Computed values

compound	space group	functional	density of states within about 0.2 eV of the Fermi energy [states/eV per atom]
GeSiCSn	R3m	DFT-PBE	0.048